HSE06 gives Tl3Cr4F13 (I4/mmm, tetragonal) a calculated least direct gap of 3.51 eV.